First-principles data

At the DFT (r2SCAN) level, Ca7AgGe7(PF6)F42 [R3] shows a net magnetic moment μ of 0.00 μ_B/atom. According to DFT (r2SCAN), Ba2 O3 Pd1 [Immm, No. 71] has a modulus of rigidity of 47 GPa and an E-modulus of 122 GPa. At the r2SCAN+rVV10 level, BeGa2Se4 [I-4] shows a hole effective mass in the lightest direction of 0.57 m_0, a highest hole effective mass in any crystal direction of 0.75 m_0, a depth of the highest opposite-spin valence state below the valence band maximum of 0.00 eV and an energy separation between the highest and second-highest valence bands at the VBM k-point of 0.00 eV. At the DFT (r2SCAN) level, V_Cd⁰ in Ca2 Cd1 Mg3 P4 [P3̄m1, No. 164] shows a total magnetic moment change ΔM upon vacancy formation of 0.00 Bohr magnetons.